{"compound": "2H-SnS2", "system": "Hf replacing Sn, 1 in 9", "method": "PBE+D3(BJ)", "a-axis lattice constant [angstrom]": 3.660, "lattice constant c [angstrom]": 5.810, "mean distance between the dopant and its 6 nearest neighbours [angstrom]": 2.568, "ΔV_atom/V_atom [%]": 0.207}